Computed values

Ca3AsSb [Pmm2], (001) plane strained biaxially by -1%; LAK; E_strained − E_unstrained: 1.628 meV atom⁻¹; average in-plane stress (tensile positive): -0.736 GPa
CaNi2O4 [I4_1/a], +3.6% (001) biaxial strain, out-of-plane dimension fixed; MACE-MPA-0 (machine-learned potential); E_strained − E_unstrained: 16.71 meV atom⁻¹; average in-plane stress (tensile positive): 6.075 GPa